Calculated properties

1. Pb4CdS5 (#79): r2SCAN+rVV10+SOC enthalpy of formation -0.64 eV per atom
2. zircon-type ScVO4 (#141), under 6 GPa: HISS lowest ω_opt(Γ) (< 0 if imaginary) 92.73 cm-1
3. LaAgPt2Al2 (#66): PBEsol cell volume per atom 18.4 Å³ per atom
4. MgAgCl3 (#148): r2SCAN+D3(BJ)-ATM lowest ω_opt(Γ) (< 0 if imaginary) 39.45 cm-1, ⟨ε_∞⟩ 3.288, zero-frequency electronic refractive index (directional average) 1.813, birefringence (n_e − n_o) -0.011